Simulation summary

At the r²SCAN level, the (010) facet of strontium copper bismuth sulfide (SrCuBiS₃) (space group P2₁/m, no. 11) (3.9 Å thick film) shows a nearest-neighbor distance averaged over all atoms of 2.424 Å, a height difference between the highest and lowest nuclei in the film of 2.270 Å and a shortest interatomic distance of 2.239 Å.

According to r²SCAN, the (111) facet of PuRh₃ intermetallic (space group Pm-3m, no. 221) (11.4 Å thick film) has a nearest-neighbor distance averaged over all atoms of 2.742 Å, a height difference between the highest and lowest nuclei in the film of 9.516 Å and a shortest interatomic distance of 2.699 Å.

At the PBEsol level, the (001) facet of NiCu intermetallic (space group I4₁/amd, no. 141) (12.2 Å thick film) shows a nearest-neighbor distance averaged over all atoms of 2.445 Å, a height difference between the highest and lowest nuclei in the film of 10.46 Å and a shortest interatomic distance of 2.404 Å.

According to r²SCAN, the (100) facet of titanium telluride (Ti₂Te₃) (space group C2/m, no. 12) (18.0 Å thick film) has a nearest-neighbor distance averaged over all atoms of 2.743 Å, a height difference between the highest and lowest nuclei in the film of 16.10 Å and a shortest interatomic distance of 2.643 Å.

According to HSE06, the (10-10) surface of Na3Ba3AsSb2 (space group P-62m) (7.2 Å film) has a nearest-neighbor distance averaged over all atoms of 3.233 Å, a height difference between the highest and lowest nuclei in the film of 5.787 Å and a shortest interatomic distance of 3.119 Å.

At the r²SCAN level, the (010) facet of gold indium antimonide (Au₃In₄Sb₂) (space group Immm, no. 71) (7.0 Å thick film) shows a nearest-neighbor distance averaged over all atoms of 2.832 Å and a shortest interatomic distance of 2.759 Å.

According to r²SCAN, the (001) facet of LaPtGa₂ intermetallic (space group Cmcm, no. 63) (8.6 Å thick film) has a nearest-neighbor distance averaged over all atoms of 2.664 Å, a height difference between the highest and lowest nuclei in the film of 6.626 Å and a shortest interatomic distance of 2.451 Å.

At the r²SCAN level, the (110) facet of MgYSc₄ intermetallic (space group P4/mmm, no. 123) (9.4 Å thick film) shows a nearest-neighbor distance averaged over all atoms of 3.086 Å, a height difference between the highest and lowest nuclei in the film of 7.237 Å and a shortest interatomic distance of 3.012 Å.